- CdBeTe2 (Pna21): r2SCAN+rVV10 hole mass in the heaviest direction 1.11 mₑ, holes' distance to the next band at their edge 0.03 eV, holes' least distance to the next band, among the states near their edge 0.00 eV, distance from the holes' edge to the other spin's 0.00 eV
- AlLaBaO4 (Pnma): a calculation of effective masses (r2SCAN on HSE06's structure, without spin-orbit coupling) (remark: or more) hole mass in the heaviest direction 50 mₑ
- GeSbO7As (P-1): r2SCAN+rVV10 (remark: or more) hole mass in the heaviest direction 50 mₑ
- TlHo2(AsO4)3 (I41/a): r2SCAN+rVV10 (remark: or more) hole mass in the heaviest direction 50 mₑ